Calculated properties

crystal; symmetry; case; theory; remark; result
amorphous Ga-Zn oxide (Ga:Zn = 1:2); -; "Ga atom (bonded to 4 O; 3.80 Å from the defect) at an O vacancy holding two H (charge 0; as two H on metals; the missing O was bonded to 1 Ga and 3 Zn; nearest metals Zn at 2.0 Å, Ga at 2.2 Å, Zn at 2.3 Å, Zn at 2.3 Å and Ga at 3.3 Å)"; DFT-r2SCAN; "such values missed their lab check; a learned potential made the glass"; "⁷¹Ga quadrupole coupling constant (C_Q) -15.0 MHz; η (EFG) 0.55"
4H-SiC; P63mc; C on Si's site next to interstitial C, 4H polytype, charge +1, spin 1/2, on the quasi-cubic site of Si, about Cs symmetry, nucleus: C with 3 C at 1.40 to 1.47 Å, part of the defect, 1.4 Å from the atom with the most spin; DD-PBE0 on HSE06 geometries; -; "isotropic ¹³C hyperfine coupling constant -19.7 MHz; ¹³C anisotropic hyperfine parameter b (A∥ = a + 2b) -1.46 MHz; net spin within the atom's Voronoi cell -0.002 electrons"
IGZO; P2/m; defect pair of the O self-interstitial and W replacing In, ordered cation arrangement, at the In site with 6 O nearest neighbours, mean distance 2.19 Å, net magnetization 0 μB in charge state +3 and 1 μB in charge state +2, metastable structure in charge state +3; DD-r²SCAN; "a lower electronic state was found; one charge is never the lowest (negative U); such barriers missed their lab check, and real ones can be far lower"; "classical barrier to electron trapping by the defect in charge state +3, from configuration-coordinate curves 0.17 eV; classical hole-capture energy barrier from the crossing of the configuration-coordinate curves, initial charge +2 0.19 eV"
aqueous cleavage of the Ti-N bond of Ti(OH)3-NHTi(OH)3 (a cluster model of the oxidised surface of a nitride of Ti) by NH2OH (by its O); -; with 3 extra explicit water molecules and 1 M etchant, route where the new group first attaches to the metal; B3LYP-D4/C-PCM; "this method missed its lab check; rough, as its top isn't a saddle; the metal has fewer neighbors than in many solids, so may react far more easily than its film; the metal may hold too few waters; ωB97M-V's barriers on metals are below measured ones; forms with a further bridge, which can be much lower, were left out"; ΔG(lower → upper point) at T = 25 °C using the barrier-determining pair from ωB97M-V 16.5 kJ mol⁻¹
a-Si2N2O with coverages of 1.7 nm⁻² for NH2, 3.4 nm⁻² for OH and 3.4 nm⁻² for NH; -; etch step (*N)(*O)2Si(NH2) + HCl(g) → (*N)(*O)SiCl(NH2) + *OH (HCl breaking the Si-O back bond), site: Si, initial bonds: O 1.63 Å, O 1.64 Å, N 1.71 Å, N 1.72 Å, bond broken: 1.63 Å, cell area: 1.18 nm²; rev-vdW-DF2//r²SCAN+rVV10; "r2SCAN+rVV10 missed its lab check on barriers; a higher saddle may lie on the way; a proton is already shared or passed in the adsorbed state; its edge-sharing tetrahedra may be unusually reactive; one patch of a glass that a learned potential made; one site of one small amorphous model; the saddle covers only a later part of the step; the surface is metastable, as it has a lower form"; E_a (from the adsorbed state) 1.18 eV
reaction Hf(MeCp)(CH3)* → Hf(MeCp)* + CH3* on Si-terminated HfSi(210) (axes b < c < a); -; -; harmonic transition-state theory on r²SCAN+rVV10//rev-vdW-DF2; the same calculation in rev-vdW-DF2 missed its lab check on barriers; "log10 k_f(200 °C) in s⁻¹ -3.7; log10 k_f(300 °C) in s⁻¹ -0.7; log10 k_f(400 °C) in s⁻¹ 1.3; lg(k_rev/s⁻¹) at 300 °C, site-normalised, unit coverages 8.9"
a-Ga2O3; -; "O atom (bonded to 3 Ga; 3.39 Å from the defect) at an O vacancy with one H 2.4 Å away (charge -1; as H on metal; the missing O was bonded to 4 Ga; the metals nearest to the vacant site are Ga at 1.2 Å, Ga at 1.5 Å, Ga at 3.2 Å, Ga at 3.4 Å and Ga at 3.4 Å)"; DFT-r2SCAN; "not checked against measurements; a learned potential made the glass; metals trap two of the electrons; without the cell's charged background, about 0.2 eV higher per unit of positive charge; with the core hole its sign may differ"; "ΔE_B(O 1s, initial state) with respect to the pristine-film O average 0.26 eV; initial-state O 1s core-level shift (CLS) from the same atom's binding energy in the pristine structure -0.04 eV"
aqueous cleavage of the Si-N bond of Si(SiH3)2(NH2)-NHSiH3 (a cluster model of silicon-rich nitride) by water (helped by H3PO4); -; with 3 extra explicit water molecules and 1 M etchant, via an associative route; ωB97M-V/SMD//B3LYP-D4; "this method missed its lab check; probably overstates the barrier, as another protonated group would leave first; ωB97M-V's Si-N barriers are far below those from measured etch rates"; "electronic part (gas phase) of the Gibbs activation barrier at 25 °C 103.1 kJ mol⁻¹; implicit-solvent correction to the activation free energy at 25 °C -70.9 kJ mol⁻¹; zero-point component ΔE_ZPE of the Gibbs activation energy at 25 °C 0.3 kJ mol⁻¹; thermal enthalpy component of the free energy barrier at 25 °C -3.6 kJ mol⁻¹; entropic barrier −TΔS‡ at 25 °C 8.0 kJ mol⁻¹"
theta-aluminum oxide; -; defect pair of a vacant Al site and N replacing O, charge +4, at a 3-fold site of O, Cs symmetry, local vibrational mode: the highest of 3; HSE06 at r²SCAN's lattice; "its lab check passed, but had no case like this; the structure may be metastable in r2SCAN"; vibrational wavenumber in the harmonic approximation using a cell with 100 sites and a single k point 1515 cm^-1
ordered Hf0.5Zr0.5O2; Pc; defect pair of La replacing Zr and C replacing O, polar orthorhombic phase, Hf and Zr in alternate (001) planes, charge -1, at a 4-fold site of O, C1 symmetry, atom: the defect's C, with 1 O, 2 Hf, 1 Zr and 1 La as neighbours; DFT-r2SCAN; -; "Einstein wavenumber ν̃_E in the stiffest direction with the remaining atoms held fixed 828 cm^-1; Einstein wavenumber along the intermediate principal axis (all other atoms fixed) 594 cm^-1; lowest principal Einstein frequency of the atom with the rest of the lattice held fixed 514 cm^-1"
ferroelectric orthorhombic hafnia; -; W replacing Hf, charge -1, spin 3/2, about C1 symmetry, nucleus: Hf with 7 O at 2.04 to 2.23 Å, 3.41 Å from the atom with the most spin; PBEsol on HSE06 geometries; the electron may be partly the host's own; net spin within the atom's Voronoi cell 0.013 electrons
Ni(cyclo[C(CHCH3)CHCHCHCH]) adsorbate on the Al-terminated Ni2Al3(10-11) slab; -; -; rev-vdW-DF2; -; "shortest adsorbate-to-substrate Ni–Al bond distance 2.31 angstrom; shortest adsorbate-to-substrate C–Al bond distance 2.11 angstrom; longest C-C bond length in the adsorbate 1.54 angstrom; d_max(Ni-C) within the adsorbate 2.31 angstrom"
β-Si3N4(0001) (NH2: 6.0 nm⁻², NH: 6.0 nm⁻²); -; band of the less bonded N-H stretch of hydrogen-bonded NH2 bonded to Hf and Si (one mode per cell) at the reacting site before the step N-H* + N-HfCl3* → (N)2HfCl2* + HCl (earlier: HfCl4 binds at N-H and loses Cl as HCl), slab model with a cell area of 1.5 nm²; rev-vdW-DF2; -; mean bond length ⟨r⟩ of the stretching bonds 1.027 angstrom
zinc-blende indium phosphide; -; defect pair of a vacant P site and Sn replacing In, ground-state configuration in each charge state; DFT-r2SCAN; -; "ΔV_rel (q = +2, E_F = E_V) 6.6 Å^3; relaxation volume in charge state +2 with the Fermi level at the conduction band minimum 34.0 Å^3; biaxial strain coefficient of the formation energy ((001) plane, tensile strain positive) in charge state +2, Fermi energy at the valence-band maximum -26 meV/%; strain derivative of the defect formation energy for uniaxial stress along [110] (tensile strain positive), charge state +2, E_F at the VBM, minimum over defect orientations -14 meV/%; upper limit over orientations of the formation energy vs. tensile strain slope, uniaxial stress along [110], charge +2, Fermi energy at the valence band edge -12 meV/%"
interstitial Pt in amorphous Si3N4; -; charge state q = 0, lowest-energy site per supercell, averaged over supercells; r²SCAN+rVV10 on r²SCAN geometries; "not checked against measurements; a learned potential made the glass; the guest binds to a flaw of the glass in some cells; the glass settled further in some cells"; "dissolution energy relative to bulk Pt 1.29 eV; insertion energy relative to an isolated Pt atom -4.82 eV"
(100)-oriented orthorhombic Hf0.5Zr0.5O2 on amorphous SiO2; -; "Hf atom (bonded to 1 H at 1.96 Å and 6 O at 1.97 to 2.80 Å; bonded to the added H; 1.3 Å into the orthorhombic Hf0.5Zr0.5O2 from the interface) at an O vacancy with added 2 H (charge 0; 0.3 Å into the amorphous SiO2 from the interface) in a stack"; PBEsol ΔSCF on HSE06 geometries; "atoms' shifts narrowly missed their lab check; one small model of the interface; the alloy is an ordered stand-in; atoms move off their sites; the frozen core made Hf's shifts 21% too large in test molecules"; "ΔE_B(Hf 4f) relative to the mean defect-free o-Hf0.5Zr0.5O2 line -0.26 eV; initial-state effect on the Hf 4f core-level shift relative to the mean Hf 4f line of defect-free orthorhombic Hf0.5Zr0.5O2 -0.32 eV; Hf 4f core-level shift due to final-state effects, taking as reference the mean line inside the defect-free orthorhombic Hf0.5Zr0.5O2 film 0.06 eV"
the reaction Rh(C2H4)2(acac)* → Rh(C2H4)2* + acac* on Rh(111) precovered with 7.6 CO per nm²; -; 1.57 nm² cell, acac: acetylacetonate; harmonic transition-state theory on optB88-vdW//rev-vdW-DF2; "the same calculation in rev-vdW-DF2 missed its lab check on clean surfaces' barriers; the barrier may be far too high, as the path may not begin at the reactant's lowest pose; DFT didn't follow the whole path; may be too fast, as any rise to the separated fragments isn't counted"; "log10 k_f(200 °C) in s⁻¹ 2.9; log10 k_f(300 °C) in s⁻¹ 4.9; log10 k_f(400 °C) in s⁻¹ 6.3; log10 of the reactive sticking coefficient at 300 °C, neglecting site blocking by the layer -0.4"
amorphous InGaO_x (In/Ga = 1/5); -; "O atom (of a hydroxyl; neighbours Ga at 1.87 Å (which has 4 O), Ga at 2.29 Å (5 O); H at 0.969 Å; 0.97 Å from the defect) at interstitial H (charge -1; as a hydroxyl; nearest metals Ga at 2.4 Å, Ga at 2.6 Å, Ga at 2.7 Å, Ga at 2.7 Å and Ga at 2.8 Å)"; r²SCAN ΔSCF; "a learned potential made the glass; metals trap two of the electrons, and in HSE06 such forms are almost never as stable as charge +1; without the cell's charged background, about 0.2 eV higher per unit of positive charge"; oxygen 1s core-level binding energy minus its mean value in the film without defects 1.13 eV
CHF3 adsorption complex on clean Pt(111); -; molecularly adsorbed at 0.94 per nm²; vdW-DF2; the same calculation in r2SCAN+rVV10 missed its lab check; adsorption energy, negative when adsorption is favourable -0.20 eV
m-zirconium dioxide; -; defect pair of a H interstitial defect and Mg replacing Zr, charge 0, spin 1/2, about C1 symmetry, nucleus: Mg with 6 O at 2.05 to 2.35 Å and 1 H at 2.12 Å, part of the defect, 2.56 Å from the atom with the most spin; DD-PBE0 on HSE06 geometries; this charge is never the stable one; "²⁵Mg NQCC -4.85 MHz; net spin within the atom's Voronoi cell 0.002 electrons"
pristine Ge(100) in the p(2×2) asymmetric-dimer structure; -; "band of the rock of CH2 bonded to C and N (mixed with the rock of CH3 bonded to C; the lower in wavenumber of 2 such; 4 modes per cell) at the reacting site after the step Hf(NEtMe)4 → Hf(NEtMe)3* + NEtMe*, slab model with a cell area of 1.3 nm²"; DFT-PBEsol; "not checked against measurements; another conformer than in r2SCAN+rVV10; the product may have lower forms; rough, from few k-points"; absolute IR intensity A per cell (E ∥ surface, both directions summed) 21 km/mol
polar orthorhombic (Pca21) Hf0.25Zr0.75O2 with Y on 12.5% of the cation sites and compensating vacancies on 3.12% of the O sites; -; stress-free, one quasi-random Zr21Hf7Y4O62 cell, lowest unconstrained path found for polarization reversal in 32 formula units; DFT-PBEsol; "not checked against measurements; a more distorted form of the stress-free polar phase is lower"; ferroelectric switching barrier 9.8 meV per formula unit
H-saturated Si(100)-2×1 (two H per dimer, one on each Si); -; "reaction Si-H* + InMe2(dmp) → Si-InMe(dmp)* + CH4 (ligand exchange on a hydrogen-ended surface; dmp = 3-dimethylaminopropyl), computational cell spanning 1.18 nm^2"; rev-vdW-DF2//r²SCAN+rVV10; not checked against measurements; "adsorption energy E_ads of the reactant (negative = exothermic) -0.54 eV; reaction energy from separated reactants to separated products -1.42 eV; overall reaction energy at the most favourable site found (isolated reactants → isolated products) -1.49 eV; E(adsorbed products before desorption) − E(separated reactants) -1.31 eV"
the reaction HCOOH* → COOH* + H* on Ir(111) precovered with 1.9 (Cp) per nm²; -; 1.61 nm² cell; optB88-vdW//rev-vdW-DF2; "the same calculation in rev-vdW-DF2 missed its lab check on clean surfaces' barriers; the layer has a lower arrangement that the search missed; any barrier to entering the layer is left out"; transition-state energy relative to the gas-phase reactant -0.12 eV
layered hexagonal (held flat) Al0.67Sc0.33N with Zn on 8.33% of the cation sites and Ti on 8.33% of the cation sites; -; stress-free, one quasi-random Al24Sc16Ti4Zn4N48 cell; r²SCAN+rVV10; -; "effective number of nearest neighbors of Zn 4.5; average first-shell bond length of Zn 2.101 angstrom; effective number of nearest neighbors of N 4.5; average first-shell bond length of N 2.024 angstrom"
strained H/GaN(0001) (ε_∥ = −1.5%, H-covered away from the active site); -; "reaction NH3(g) + CH3* → NH2* + CH4(g) (exchange with a surface group; the molecule's H atom bonds to the surface group's C atom, and the rest of the molecule stays on the surface) at a surface Ga atom, 3/4 ML H, with an H-terminated Ga neighbour, 1.02 nm² supercell"; RPBE//r²SCAN+rVV10; not checked against measurements; "E_ads before reaction (negative = bound) -1.13 eV; reaction energy from separated reactants to separated products -0.67 eV; energy of reaction from isolated reactants to adsorbed products, before any product desorbs -0.01 eV"
amorphous oxide with a metal composition of In:Ga:Zn = 3:2:1; -; "In atom (with a share of the trapped electrons; neighbours O at 2.13, 2.19, 2.21, 2.28 and 2.41 Å; nearest metal Ga at 2.63 Å; 1.92 Å from the defect) at an O vacancy (charge 0; the missing O was bonded to 1 In and 2 Ga; nearest metals Ga at 1.5 Å, In at 1.9 Å, Ga at 2.2 Å, Ga at 3.4 Å and Ga at 3.5 Å)"; DFT-r2SCAN; "not checked against measurements; a learned potential made the glass; with the core hole its sign may differ"; "ΔE_B(In 1s, initial state) with respect to the pristine-film In average 0.02 eV; initial-state In 1s core-level shift (CLS) from the same atom's binding energy in the pristine structure 0.35 eV"
solid C12H24B3N3 (SMILES C1CCN2B(C1)N1CCCCB1N1CCCCB21); -; molecular solid, space group C2/c, 4 f.u. per primitive cell, ordered approximation to the disordered crystal; rev-vdW-DF2; "this method missed its lab check on differences between like compounds; this functional's sublimation energies depend on the pseudopotentials"; "static energy of sublimation ΔE_sub, phonons and molecular vibrations excluded 124.6 kJ mol⁻¹; estimated sublimation enthalpy ΔH_sub at 298 K (static ΔE_sub − 2RT) 119.6 kJ mol⁻¹; cohesive energy of the crystal relative to unrelaxed molecules 127.7 kJ mol⁻¹; monomer relaxation energy E(optimized) − E(crystal geometry) -3.1 kJ mol⁻¹"
tungsten disilicide; I4/mmm; N hopping between interstitial positions, highest-energy TS for 3D migration, N neighbors: 3 Si; DFT-r2SCAN; -; "lower vibrational energy ħω of N perpendicular to the migration path (host atoms fixed) 42 meV; higher N vibrational frequency ħω normal to the jump path in a rigid host lattice 99 meV"
amorphous In-Ga-Zn oxide (In:Ga:Zn = 1:3:6); -; "O atom (bonded to 1 In, 1 Ga and 2 Zn; 2.97 Å from the defect) at an O vacancy with one H 2.3 Å away (charge -1; as H on metal; the missing O was bonded to 1 Ga and 3 Zn; the metals nearest to the vacant site are Ga at 1.5 Å, Zn at 1.7 Å, Zn at 1.7 Å, Zn at 2.6 Å and In at 3.4 Å)"; DFT-r2SCAN; "not checked against measurements; a learned potential made the glass; metals trap two of the electrons, and in HSE06 such forms are almost never as stable as charge +1; without the cell's charged background, about 0.2 eV higher per unit of positive charge; with the core hole its sign may differ"; "ΔE_B(O 1s, initial state) with respect to the pristine-film O average 0.14 eV; initial-state O 1s core-level shift (CLS) from the same atom's binding energy in the pristine structure 0.04 eV"
amorphous GaZnO_x (Ga/Zn = 2/1); -; "O atom (bonded to 2 Ga and 1 Zn; 3.00 Å from the defect) at an O vacancy holding one H (charge +1; as H on metal; the missing O was bonded to 2 Ga and 2 Zn; nearest metals Ga at 1.7 Å, Ga at 2.2 Å, Zn at 2.5 Å, Zn at 2.5 Å and Zn at 2.9 Å)"; DFT-r2SCAN; "such values missed their lab check; a learned potential made the glass"; "¹⁷O NMR quadrupolar coupling parameter C_Q 4.09 MHz; η (EFG) 0.60"
intermediate in the aqueous oxidation of the Si-B bond of SiF3-BH3⁻ (a cluster model of boron-doped silicon) by peracetic acid; -; "3 further explicit waters, etchant at 1 mol/L, multistep oxidation; at this point: adduct"; B3LYP-D4/C-PCM; -; "Si(central)–B(leaving) bond length 2.006 angstrom; d(Si–O) of the new bond 1.922 angstrom; angle between the newly bound group and the leaving group at the reaction center 87 deg"